First-principles data

SrCaFeN2 [C2/m], -2.25% uniaxial strain along [100] by PBEsol+DMFT -> largest lasting moment of a d shell in the paramagnet 3.091 μB, largest instantaneous moment of a d shell 3.263 μB
Fe2GeMnSi [P2/m] by PBEsol+DMFT -> largest lasting moment of a d shell in the paramagnet 3.049 μB, largest instantaneous moment of a d shell 3.314 μB
CoMn2O4S2 [Cm], uniaxially strained by -0.8% along [010] by PBEsol+DMFT -> largest lasting moment of a d shell in the paramagnet 3.032 μB, largest instantaneous moment of a d shell 3.247 μB
Ge2Ni3Pd [P4mm] by PBEsol+DMFT -> largest lasting moment of a d shell in the paramagnet 0.016 μB, largest instantaneous moment of a d shell 0.987 μB, mass enhancement of the quasiparticles 1.194